Relaxed structures from a DFT study of the ligand transfer F* + SiBr(CH3)3 → Br* + SiF(CH3)3, which hands Br to a top Zn atom (originally bonded to 4 F and 1 O) on fluorinated wurtzite ZnO(10-10), with 11.9 F per nm²

They can include metastable forms and reference structures, such as a clean host or a free molecule. Learned potentials proposed many of the starting structures, and made any amorphous part.

A slab (BrC3F32H9O48SiZn64), relaxed in r2SCAN+rVV10 with the first 72 atoms held:
158
Lattice="12.232 0 0 -5.4269 10.9622 0 0 0 30" pbc="T T F"
F 7.604 2.604 6
F 3.189 5.344 6
F -1.225 8.085 6
F 6.592 10.825 6
F 5.708 0.108 6.566
F 1.293 2.848 6.566
F 9.11 5.589 6.566
F 4.696 8.329 6.566
Zn 0.763 1.065 7.164
Zn 8.58 3.806 7.164
Zn 4.166 6.546 7.164
Zn -0.249 9.287 7.164
Zn 6.806 1.475 7.353
Zn 2.391 4.216 7.353
Zn -2.023 6.957 7.353
Zn 5.794 9.697 7.353
O 2.419 0.333 7.753
O 10.237 3.073 7.753
O 5.822 5.814 7.753
O 1.407 8.554 7.753
F 8.484 0.379 7.923
F 4.069 3.119 7.923
F -0.345 5.86 7.923
F 7.472 8.6 7.923
O 11.643 0.29 8.563
Zn 10.093 1.431 8.645
O 7.228 3.031 8.563
Zn 5.678 4.171 8.645
O 2.813 5.771 8.563
Zn 1.264 6.912 8.645
O -1.601 8.512 8.563
Zn -3.151 9.652 8.645
Zn 3.641 1.34 8.679
Zn -0.774 4.081 8.679
Zn 7.043 6.822 8.679
Zn 2.629 9.562 8.679
F 5.519 0.695 8.988
F 1.105 3.436 8.988
F 8.922 6.176 8.988
F 4.507 8.917 8.988
Zn 12.2 0.006 10.413
Zn 7.785 2.747 10.413
Zn 3.371 5.487 10.413
Zn -1.044 8.228 10.413
O 9.46 1.704 10.505
O 5.045 4.444 10.505
O 0.63 7.185 10.505
O -3.784 9.925 10.505
O 3.331 1.725 10.573
O -1.083 4.466 10.573
O 6.734 7.206 10.573
O 2.319 9.947 10.573
Zn 6.114 0.017 10.766
Zn 1.699 2.757 10.766
Zn -2.716 5.498 10.766
Zn 5.102 8.238 10.766
Zn 9.171 0.023 11.44
Zn 10.832 2.724 11.447
Zn 4.756 2.763 11.44
Zn 0.342 5.504 11.44
Zn 6.417 5.465 11.447
Zn -4.073 8.244 11.44
Zn 2.002 8.205 11.447
Zn -2.412 10.946 11.447
O 0.27 1.677 11.48
O 6.446 1.766 11.519
O 8.087 4.417 11.48
O 2.031 4.507 11.519
O -2.384 7.247 11.519
O 3.673 7.158 11.48
O -0.742 9.898 11.48
O 5.433 9.988 11.519
O 2.484 0.311 13.34
O 8.62 0.336 13.284
Zn 0.802 1.34 13.347
O 4.245 3.138 13.309
O -0.176 5.847 13.311
O 5.887 5.789 13.342
Zn 4.204 6.825 13.348
O 1.456 8.503 13.31
O 7.649 8.615 13.309
Zn -0.205 9.557 13.348
Zn 6.993 1.427 13.386
O 10.295 3.017 13.354
Zn 8.612 4.067 13.351
Zn 2.567 4.157 13.379
Zn -1.834 6.9 13.375
Zn 5.976 9.643 13.377
Zn 3.932 1.38 14.048
Zn 7.334 6.856 14.047
Zn -0.526 4.116 14.092
Zn 2.868 9.585 14.094
O 5.565 0.343 14.222
O 1.129 3.087 14.241
O 8.973 5.819 14.219
O 4.543 8.581 14.218
O 7.258 3.094 14.341
O 2.848 5.825 14.333
O -1.568 8.568 14.331
O 11.686 0.353 14.356
Zn 9.965 1.325 14.383
Zn 5.587 4.116 14.421
Zn 1.164 6.857 14.385
Zn -3.245 9.601 14.409
F 3.353 2.038 15.838
F 6.742 7.5 15.842
F -1.058 4.787 15.899
F 2.045 9.767 15.888
O 9.118 1.323 16.083
Zn 1.474 2.724 16.109
Zn 9.289 5.435 16.11
Zn 4.874 8.202 16.101
Zn 0.422 10.944 16.122
Zn 0.066 0.095 16.201
Zn 7.938 2.767 16.218
Zn 3.502 5.591 16.184
O 0.613 7.186 16.22
Zn -0.943 8.326 16.194
O -3.809 9.889 16.248
O 5.031 4.424 16.272
F 6.235 1.75 16.904
F 1.921 4.49 16.902
F -2.536 7.221 16.9
F 5.376 9.923 16.963
O 8.064 4.433 17.05
O 3.646 7.234 17.065
O -0.83 9.975 17.078
O 0.456 1.644 17.21
Zn 0.311 5.691 17.435
Zn 8.024 8.34 17.449
Zn 9.155 0.132 17.525
Zn 4.614 2.862 17.475
Zn 1.998 8.095 17.518
Zn 6.406 5.183 17.611
Zn -2.493 10.728 17.625
F 3.482 1.533 18.294
F 6.985 6.936 18.274
F 2.65 9.781 18.35
F -0.604 4.327 18.408
Zn -0.6 2.369 18.574
F 10.082 1.26 18.813
F 5.467 3.976 18.827
F 1.056 6.903 18.776
F -3.463 9.511 18.817
H 9.371 4.164 19.423
H 8.826 2.821 20.441
C 9.171 3.856 20.45
H -0.416 5.953 20.477
H 8.352 4.48 20.824
Br 0.026 2.513 20.969
C -0.787 5.733 21.478
Si -1.611 4.083 21.578
H -1.511 6.509 21.747
H 0.051 5.802 22.174
C 10.238 3.573 23.321
H 9.839 2.559 23.363
H 9.484 4.249 23.734
H -1.111 3.624 23.959

A slab (BrC3F32H9O48SiZn64), relaxed in r2SCAN+rVV10 with the first 72 atoms held:
158
Lattice="12.232 0 0 -5.4269 10.9622 0 0 0 30" pbc="T T F"
F 7.604 2.604 6
F 3.189 5.344 6
F -1.225 8.085 6
F 6.592 10.825 6
F 5.708 0.108 6.566
F 1.293 2.848 6.566
F 9.11 5.589 6.566
F 4.696 8.329 6.566
Zn 0.763 1.065 7.164
Zn 8.58 3.806 7.164
Zn 4.166 6.546 7.164
Zn -0.249 9.287 7.164
Zn 6.806 1.475 7.353
Zn 2.391 4.216 7.353
Zn -2.023 6.957 7.353
Zn 5.794 9.697 7.353
O 2.419 0.333 7.753
O 10.237 3.073 7.753
O 5.822 5.814 7.753
O 1.407 8.554 7.753
F 8.484 0.379 7.923
F 4.069 3.119 7.923
F -0.345 5.86 7.923
F 7.472 8.6 7.923
O 11.643 0.29 8.563
Zn 10.093 1.431 8.645
O 7.228 3.031 8.563
Zn 5.678 4.171 8.645
O 2.813 5.771 8.563
Zn 1.264 6.912 8.645
O -1.601 8.512 8.563
Zn -3.151 9.652 8.645
Zn 3.641 1.34 8.679
Zn -0.774 4.081 8.679
Zn 7.043 6.822 8.679
Zn 2.629 9.562 8.679
F 5.519 0.695 8.988
F 1.105 3.436 8.988
F 8.922 6.176 8.988
F 4.507 8.917 8.988
Zn 12.2 0.006 10.413
Zn 7.785 2.747 10.413
Zn 3.371 5.487 10.413
Zn -1.044 8.228 10.413
O 9.46 1.704 10.505
O 5.045 4.444 10.505
O 0.63 7.185 10.505
O -3.784 9.925 10.505
O 3.331 1.725 10.573
O -1.083 4.466 10.573
O 6.734 7.206 10.573
O 2.319 9.947 10.573
Zn 6.114 0.017 10.766
Zn 1.699 2.757 10.766
Zn -2.716 5.498 10.766
Zn 5.102 8.238 10.766
Zn 9.171 0.023 11.44
Zn 10.832 2.724 11.447
Zn 4.756 2.763 11.44
Zn 0.342 5.504 11.44
Zn 6.417 5.465 11.447
Zn -4.073 8.244 11.44
Zn 2.002 8.205 11.447
Zn -2.412 10.946 11.447
O 0.27 1.677 11.48
O 6.446 1.766 11.519
O 8.087 4.417 11.48
O 2.031 4.507 11.519
O -2.384 7.247 11.519
O 3.673 7.158 11.48
O -0.742 9.898 11.48
O 5.433 9.988 11.519
O 2.483 0.289 13.345
O 8.671 0.392 13.308
Zn 0.799 1.317 13.344
O 10.301 3.038 13.342
O 4.248 3.133 13.308
Zn 8.618 4.072 13.346
O 5.882 5.778 13.34
O -0.159 5.867 13.314
Zn 4.196 6.808 13.349
O 1.47 8.512 13.349
O 7.656 8.611 13.311
Zn -0.217 9.543 13.345
Zn 6.997 1.417 13.369
Zn 2.571 4.153 13.377
Zn -1.842 6.881 13.372
Zn 5.978 9.628 13.377
Zn 3.915 1.379 14.047
Zn 2.901 9.602 14.048
Zn -0.493 4.114 14.051
Zn 7.317 6.86 14.052
O 5.555 0.346 14.176
O 1.14 3.072 14.208
O 8.954 5.821 14.219
O 4.536 8.564 14.211
O 11.679 0.331 14.34
O 7.265 3.081 14.333
O 2.842 5.818 14.34
O -1.564 8.542 14.329
Zn 10.006 1.369 14.418
Zn 5.583 4.111 14.418
Zn 1.164 6.852 14.441
Zn -3.234 9.584 14.433
F 3.336 2.052 15.836
F -1.093 4.778 15.836
F 6.704 7.506 15.835
F 2.311 10.3 15.825
Zn 1.446 2.677 16.097
Zn 9.258 5.448 16.113
Zn 4.824 8.182 16.106
Zn 0.428 10.946 16.07
Zn 0.097 0.046 16.191
Zn 7.903 2.811 16.185
Zn 3.476 5.54 16.196
Zn -0.936 8.27 16.189
O 9.447 1.662 16.267
O 5.029 4.402 16.266
O 0.603 7.124 16.301
O -3.803 9.853 16.275
F 6.27 1.76 16.836
F 1.875 4.45 16.863
F -2.548 7.216 16.902
F 5.275 9.952 16.88
O -0.83 9.967 16.961
O 0.231 1.699 17.066
O 8.048 4.453 17.075
O 3.621 7.19 17.071
Zn 9.04 0.093 17.443
Zn 4.607 2.838 17.462
Zn 0.203 5.531 17.465
Zn 7.995 8.313 17.462
Zn 6.381 5.178 17.645
Zn 10.803 2.419 17.652
Zn 1.958 7.878 17.714
Zn -2.419 10.625 17.74
F 2.544 9.67 18.243
F 3.524 1.475 18.283
F -0.921 4.194 18.27
F 6.912 6.949 18.271
F 9.845 1.195 18.825
F 5.408 3.972 18.82
F 1.14 6.522 18.828
F -3.477 9.452 18.842
H 6.854 0.845 19.096
C 6.643 1.166 20.118
H 5.719 1.747 20.107
Br -0.338 9.204 20.164
H 7.456 1.822 20.442
H 3.148 9.504 20.552
Si 1.06 10.643 21.225
C 2.671 9.762 21.497
H 2.524 8.846 22.073
H 3.353 10.409 22.055
H 4.681 0.544 22.68
C 5.67 0.111 22.837
H 6.28 0.843 23.374
H 0.135 10.191 23.47

A slab (BrC3F32H9O48SiZn64), relaxed in r2SCAN+rVV10 with the first 72 atoms held:
158
Lattice="12.232 0 0 -5.4269 10.9622 0 0 0 30" pbc="T T F"
F 7.604 2.604 6
F 3.189 5.344 6
F -1.225 8.085 6
F 6.592 10.825 6
F 5.708 0.108 6.566
F 1.293 2.848 6.566
F 9.11 5.589 6.566
F 4.696 8.329 6.566
Zn 0.763 1.065 7.164
Zn 8.58 3.806 7.164
Zn 4.166 6.546 7.164
Zn -0.249 9.287 7.164
Zn 6.806 1.475 7.353
Zn 2.391 4.216 7.353
Zn -2.023 6.957 7.353
Zn 5.794 9.697 7.353
O 2.419 0.333 7.753
O 10.237 3.073 7.753
O 5.822 5.814 7.753
O 1.407 8.554 7.753
F 8.484 0.379 7.923
F 4.069 3.119 7.923
F -0.345 5.86 7.923
F 7.472 8.6 7.923
O 11.643 0.29 8.563
Zn 10.093 1.431 8.645
O 7.228 3.031 8.563
Zn 5.678 4.171 8.645
O 2.813 5.771 8.563
Zn 1.264 6.912 8.645
O -1.601 8.512 8.563
Zn -3.151 9.652 8.645
Zn 3.641 1.34 8.679
Zn -0.774 4.081 8.679
Zn 7.043 6.822 8.679
Zn 2.629 9.562 8.679
F 5.519 0.695 8.988
F 1.105 3.436 8.988
F 8.922 6.176 8.988
F 4.507 8.917 8.988
Zn 12.2 0.006 10.413
Zn 7.785 2.747 10.413
Zn 3.371 5.487 10.413
Zn -1.044 8.228 10.413
O 9.46 1.704 10.505
O 5.045 4.444 10.505
O 0.63 7.185 10.505
O -3.784 9.925 10.505
O 3.331 1.725 10.573
O -1.083 4.466 10.573
O 6.734 7.206 10.573
O 2.319 9.947 10.573
Zn 6.114 0.017 10.766
Zn 1.699 2.757 10.766
Zn -2.716 5.498 10.766
Zn 5.102 8.238 10.766
Zn 9.171 0.023 11.44
Zn 10.832 2.724 11.447
Zn 4.756 2.763 11.44
Zn 0.342 5.504 11.44
Zn 6.417 5.465 11.447
Zn -4.073 8.244 11.44
Zn 2.002 8.205 11.447
Zn -2.412 10.946 11.447
O 0.27 1.677 11.48
O 6.446 1.766 11.519
O 8.087 4.417 11.48
O 2.031 4.507 11.519
O -2.384 7.247 11.519
O 3.673 7.158 11.48
O -0.742 9.898 11.48
O 5.433 9.988 11.519
O 2.485 0.311 13.34
O 8.62 0.335 13.283
Zn 0.802 1.34 13.347
O 4.246 3.139 13.31
O -0.176 5.846 13.311
O 5.888 5.79 13.343
Zn 4.206 6.826 13.347
O 1.457 8.503 13.31
O 7.65 8.614 13.309
Zn -0.204 9.557 13.348
Zn 6.994 1.427 13.386
O 10.295 3.016 13.354
Zn 8.612 4.067 13.351
Zn 2.568 4.158 13.379
Zn -1.834 6.899 13.375
Zn 5.977 9.644 13.377
Zn 3.933 1.38 14.048
Zn 7.336 6.856 14.049
Zn -0.526 4.115 14.092
Zn 2.867 9.586 14.096
O 5.565 0.343 14.222
O 1.13 3.088 14.24
O 8.974 5.818 14.219
O 4.543 8.583 14.22
O 7.259 3.094 14.341
O 2.849 5.826 14.332
O -1.568 8.567 14.33
O 11.687 0.352 14.357
Zn 9.966 1.324 14.38
Zn 5.589 4.116 14.421
Zn 1.164 6.857 14.385
Zn -3.244 9.6 14.409
F 3.355 2.042 15.838
F 6.742 7.501 15.844
F -1.057 4.78 15.903
F 2.042 9.758 15.89
O 9.109 1.31 16.076
Zn 1.475 2.727 16.108
Zn 9.291 5.432 16.111
Zn 4.875 8.207 16.102
Zn 0.424 10.944 16.121
Zn 0.072 0.093 16.201
Zn 7.94 2.763 16.217
Zn 3.504 5.593 16.182
O 0.613 7.185 16.218
Zn -0.942 8.328 16.192
O -3.806 9.888 16.247
O 5.033 4.426 16.273
F 6.235 1.749 16.904
F 1.924 4.491 16.903
F -2.536 7.219 16.895
F 5.382 9.924 16.969
O 8.068 4.428 17.051
O 3.65 7.235 17.066
O -0.828 9.974 17.079
O 0.46 1.644 17.208
Zn 0.314 5.694 17.435
Zn 8.025 8.336 17.448
Zn 9.158 0.133 17.527
Zn 4.613 2.863 17.473
Zn 2.004 8.097 17.52
Zn 6.409 5.178 17.611
Zn -2.49 10.727 17.627
F 3.483 1.533 18.297
F 6.995 6.929 18.276
F -0.592 4.331 18.414
F 2.659 9.781 18.355
Zn -0.594 2.371 18.573
F 10.078 1.276 18.807
F 5.469 3.973 18.827
F 1.06 6.907 18.777
F -3.464 9.51 18.815
H 9.381 4.156 19.428
H 8.815 2.831 20.459
C 9.18 3.859 20.459
H -0.384 5.936 20.486
H 8.374 4.501 20.83
Br 0.034 2.501 20.966
C -0.766 5.719 21.484
Si -1.597 4.072 21.581
H -1.488 6.498 21.746
H 0.068 5.783 22.185
C 10.255 3.559 23.324
H 9.859 2.544 23.365
H 9.501 4.233 23.74
H -1.092 3.612 23.96

A slab (BrC3F32H9O48SiZn64), relaxed in r2SCAN+rVV10 with the first 72 atoms held:
158
Lattice="12.232 0 0 -5.4269 10.9622 0 0 0 30" pbc="T T F"
F 7.604 2.604 6
F 3.189 5.344 6
F -1.225 8.085 6
F 6.592 10.825 6
F 5.708 0.108 6.566
F 1.293 2.848 6.566
F 9.11 5.589 6.566
F 4.696 8.329 6.566
Zn 0.763 1.065 7.164
Zn 8.58 3.806 7.164
Zn 4.166 6.546 7.164
Zn -0.249 9.287 7.164
Zn 6.806 1.475 7.353
Zn 2.391 4.216 7.353
Zn -2.023 6.957 7.353
Zn 5.794 9.697 7.353
O 2.419 0.333 7.753
O 10.237 3.073 7.753
O 5.822 5.814 7.753
O 1.407 8.554 7.753
F 8.484 0.379 7.923
F 4.069 3.119 7.923
F -0.345 5.86 7.923
F 7.472 8.6 7.923
O 11.643 0.29 8.563
Zn 10.093 1.431 8.645
O 7.228 3.031 8.563
Zn 5.678 4.171 8.645
O 2.813 5.771 8.563
Zn 1.264 6.912 8.645
O -1.601 8.512 8.563
Zn -3.151 9.652 8.645
Zn 3.641 1.34 8.679
Zn -0.774 4.081 8.679
Zn 7.043 6.822 8.679
Zn 2.629 9.562 8.679
F 5.519 0.695 8.988
F 1.105 3.436 8.988
F 8.922 6.176 8.988
F 4.507 8.917 8.988
Zn 12.2 0.006 10.413
Zn 7.785 2.747 10.413
Zn 3.371 5.487 10.413
Zn -1.044 8.228 10.413
O 9.46 1.704 10.505
O 5.045 4.444 10.505
O 0.63 7.185 10.505
O -3.784 9.925 10.505
O 3.331 1.725 10.573
O -1.083 4.466 10.573
O 6.734 7.206 10.573
O 2.319 9.947 10.573
Zn 6.114 0.017 10.766
Zn 1.699 2.757 10.766
Zn -2.716 5.498 10.766
Zn 5.102 8.238 10.766
Zn 9.171 0.023 11.44
Zn 10.832 2.724 11.447
Zn 4.756 2.763 11.44
Zn 0.342 5.504 11.44
Zn 6.417 5.465 11.447
Zn -4.073 8.244 11.44
Zn 2.002 8.205 11.447
Zn -2.412 10.946 11.447
O 0.27 1.677 11.48
O 6.446 1.766 11.519
O 8.087 4.417 11.48
O 2.031 4.507 11.519
O -2.384 7.247 11.519
O 3.673 7.158 11.48
O -0.742 9.898 11.48
O 5.433 9.988 11.519
O 2.478 0.295 13.341
O 8.669 0.383 13.322
Zn 0.79 1.326 13.347
O 4.26 3.13 13.307
Zn 8.624 4.067 13.35
O 5.896 5.776 13.345
O -0.173 5.873 13.308
Zn 4.212 6.808 13.342
O 1.475 8.522 13.34
O 7.653 8.601 13.312
Zn -0.216 9.537 13.338
Zn 6.991 1.408 13.375
O 10.301 3.02 13.353
Zn 2.584 4.146 13.364
Zn -1.85 6.895 13.379
Zn 5.976 9.631 13.375
Zn 3.924 1.373 14.037
Zn -0.509 4.122 14.048
Zn 7.342 6.841 14.06
Zn 2.899 9.602 14.078
O 5.552 0.324 14.188
O 1.135 3.092 14.182
O 8.98 5.807 14.235
O 4.539 8.56 14.204
O 11.67 0.337 14.337
O 7.283 3.067 14.33
O 2.832 5.825 14.306
O -1.564 8.557 14.345
Zn 5.609 4.098 14.417
Zn 1.159 6.858 14.403
Zn -3.248 9.59 14.417
Zn 9.986 1.364 14.46
F 3.305 2.061 15.801
F 6.751 7.514 15.838
F -1.046 4.747 15.871
F 2.286 10.224 15.881
Zn 1.434 2.731 16.068
Zn 9.298 5.421 16.144
Zn 3.46 5.548 16.141
Zn 4.867 8.186 16.092
Zn 0.41 10.914 16.086
Zn 0.074 0.048 16.191
Zn 7.877 2.787 16.219
O 4.999 4.415 16.241
Zn -0.932 8.302 16.201
O 9.418 1.633 16.327
O 0.639 7.174 16.265
O -3.799 9.872 16.269
F 6.138 1.808 16.658
F 5.274 9.953 16.84
F 1.843 4.503 16.877
F -2.541 7.227 16.871
O 0.256 1.716 17.031
O 7.973 4.481 17.004
O 3.698 7.157 17.061
O -0.783 9.946 17.094
Zn 4.566 2.856 17.423
Zn 0.247 5.662 17.493
Zn 8.019 8.31 17.473
Zn 9.007 0.092 17.57
Zn 6.327 5.221 17.599
Zn 2.044 7.912 17.613
Zn -2.462 10.67 17.639
Zn 10.817 2.339 17.66
F 3.453 1.505 18.233
F 6.913 6.959 18.28
F 2.598 9.597 18.335
F 10.224 0.926 18.844
F 7.557 1.264 18.776
F 5.42 3.951 18.789
F 1.127 6.748 18.847
F -3.385 9.432 18.823
Br -1.283 4.427 18.863
H 5.145 0.284 20.195
H 4.989 2.043 20.338
H 7.659 3.765 20.277
Si 7.359 1.327 20.431
C 5.537 1.172 20.697
H 9.144 2.969 20.835
C 8.055 2.971 20.914
H 2.413 9.911 20.89
H 3.904 10.868 20.882
C 2.853 10.868 21.174
H 5.324 1.062 21.764
H 7.795 3.212 21.947
H 2.806 10.95 22.264

A slab (BrC3F32H9O48SiZn64), relaxed in r2SCAN+rVV10 with the first 72 atoms held:
158
Lattice="12.232 0 0 -5.4269 10.9622 0 0 0 30" pbc="T T F"
F 7.604 2.604 6
F 3.189 5.344 6
F -1.225 8.085 6
F 6.592 10.825 6
F 5.708 0.108 6.566
F 1.293 2.848 6.566
F 9.11 5.589 6.566
F 4.696 8.329 6.566
Zn 0.763 1.065 7.164
Zn 8.58 3.806 7.164
Zn 4.166 6.546 7.164
Zn -0.249 9.287 7.164
Zn 6.806 1.475 7.353
Zn 2.391 4.216 7.353
Zn -2.023 6.957 7.353
Zn 5.794 9.697 7.353
O 2.419 0.333 7.753
O 10.237 3.073 7.753
O 5.822 5.814 7.753
O 1.407 8.554 7.753
F 8.484 0.379 7.923
F 4.069 3.119 7.923
F -0.345 5.86 7.923
F 7.472 8.6 7.923
O 11.643 0.29 8.563
Zn 10.093 1.431 8.645
O 7.228 3.031 8.563
Zn 5.678 4.171 8.645
O 2.813 5.771 8.563
Zn 1.264 6.912 8.645
O -1.601 8.512 8.563
Zn -3.151 9.652 8.645
Zn 3.641 1.34 8.679
Zn -0.774 4.081 8.679
Zn 7.043 6.822 8.679
Zn 2.629 9.562 8.679
F 5.519 0.695 8.988
F 1.105 3.436 8.988
F 8.922 6.176 8.988
F 4.507 8.917 8.988
Zn 12.2 0.006 10.413
Zn 7.785 2.747 10.413
Zn 3.371 5.487 10.413
Zn -1.044 8.228 10.413
O 9.46 1.704 10.505
O 5.045 4.444 10.505
O 0.63 7.185 10.505
O -3.784 9.925 10.505
O 3.331 1.725 10.573
O -1.083 4.466 10.573
O 6.734 7.206 10.573
O 2.319 9.947 10.573
Zn 6.114 0.017 10.766
Zn 1.699 2.757 10.766
Zn -2.716 5.498 10.766
Zn 5.102 8.238 10.766
Zn 9.171 0.023 11.44
Zn 10.832 2.724 11.447
Zn 4.756 2.763 11.44
Zn 0.342 5.504 11.44
Zn 6.417 5.465 11.447
Zn -4.073 8.244 11.44
Zn 2.002 8.205 11.447
Zn -2.412 10.946 11.447
O 0.27 1.677 11.48
O 6.446 1.766 11.519
O 8.087 4.417 11.48
O 2.031 4.507 11.519
O -2.384 7.247 11.519
O 3.673 7.158 11.48
O -0.742 9.898 11.48
O 5.433 9.988 11.519
O 2.482 0.291 13.344
O 8.67 0.39 13.318
Zn 0.793 1.32 13.345
O 10.302 3.029 13.35
O 4.261 3.13 13.307
Zn 8.622 4.069 13.345
O 5.883 5.777 13.34
O -0.169 5.875 13.305
Zn 4.201 6.814 13.347
O 1.478 8.516 13.345
O 7.651 8.611 13.31
Zn -0.214 9.531 13.34
Zn 6.992 1.415 13.378
Zn 2.586 4.148 13.364
Zn -1.848 6.893 13.379
Zn 5.968 9.631 13.379
Zn 3.93 1.37 14.032
Zn -0.5 4.122 14.039
Zn 7.313 6.859 14.053
Zn 2.896 9.609 14.079
O 5.555 0.322 14.18
O 1.138 3.087 14.183
O 8.953 5.823 14.215
O 4.533 8.562 14.219
O 11.671 0.336 14.337
O 7.283 3.078 14.337
O 2.833 5.819 14.314
Zn 9.991 1.367 14.449
Zn 5.603 4.103 14.419
Zn 1.159 6.855 14.42
O -1.553 8.546 14.358
Zn -3.234 9.58 14.418
F 3.334 2.063 15.805
F -1.086 4.81 15.828
F 6.716 7.501 15.842
F 2.293 10.27 15.864
Zn 1.459 2.708 16.062
Zn 9.241 5.436 16.108
Zn 4.832 8.192 16.118
Zn 0.412 10.914 16.083
Zn 0.084 0.032 16.184
Zn 7.886 2.788 16.22
O 5.011 4.43 16.25
Zn 3.449 5.541 16.157
Zn -0.919 8.275 16.223
O 9.449 1.662 16.313
O 0.634 7.122 16.288
O -3.792 9.852 16.266
F 6.143 1.816 16.638
F 1.832 4.487 16.874
F -2.537 7.203 16.894
F 5.283 9.954 16.858
O 0.308 1.684 17.041
O 8.018 4.458 17.065
O 3.645 7.16 17.069
O -0.783 9.939 17.079
Zn 4.582 2.855 17.429
Zn 0.141 5.555 17.458
Zn 8.024 8.307 17.475
Zn 9.04 0.136 17.568
Zn 10.871 2.39 17.614
Zn 6.352 5.207 17.606
Zn -2.456 10.665 17.64
Zn 2.001 7.891 17.67
F 3.494 1.49 18.243
F -0.965 4.166 18.247
F 6.917 6.957 18.276
F 2.658 9.606 18.289
F 7.542 1.27 18.748
F 10.215 1.051 18.839
F 5.426 3.954 18.797
F -3.392 9.439 18.823
Br 0.74 6.836 19.439
H 7.642 3.85 20.344
H 5.209 0.391 20.37
Si 7.453 1.399 20.41
H 5.095 2.159 20.409
H 9.241 3.086 20.399
C 5.646 1.301 20.792
C 8.222 3.038 20.787
H 2.518 9.979 20.775
H 3.998 10.944 20.892
C 2.935 10.922 21.134
H 5.496 1.262 21.874
H 8.268 3.204 21.866
H 2.832 10.94 22.222
